[r2SCAN+rVV10 with HSE06 band edges] P4mm BaTiO3 (110) contacted by Fm-3m Pt (110), lattice match 2 (remark: this method failed a lab check: a barrier's change between two metals on one substrate): Schottky barrier height for electrons = 0.732 eV, Schottky barrier height for holes = 2.55 eV